DFT results

CuMgMn3O8 (Cm) was studied in r2SCAN+U and HSE06 (remark: signs depend on the cell's orientation), where its piezoelectric stress constant (e11) equals 0.04 C/m², its piezoelectric stress constant (e12) equals 0.37 C/m², its piezoelectric stress constant (e13) equals 0.16 C/m², its piezoelectric stress constant (e15) equals 0.09 C/m², its piezoelectric stress constant (e24) equals -0.01 C/m² and its piezoelectric stress constant (e26) equals 0.17 C/m².
triclinic K2MgMo2O8·2H2O (P-1) was studied in DFT (r2SCAN), where its ε_inf equals 2.70, its ionic contribution to the dielectric constant equals 3.02, its RI equals 1.64, its Δn equals 0.049, its reflectivity below the band gap equals 0.059 and its electronic polarizability αe equals 21.6 Å³ per formula unit.